DFT results

monoclinic In5Zn2Hf4 (space group P2/m, No. 10) by DFT-PBEsol => N(E) within ~0.4 eV of EF 0.431 states/eV per atom, VRH shear modulus G 59.71 GPa, Young's modulus (Voigt–Reuss–Hill average) 150.3 GPa, frequency of the highest optical mode at Γ in the computed cell 211.1 1/cm, isotropic Poisson ratio (VRH) 0.258, polycrystalline P-wave velocity 4.127 km/s
triclinic Pt19Ir2Rh15 (space group P-1, No. 2), far configuration by HISS => N(E) within ~0.4 eV of EF 0.987 states/eV per atom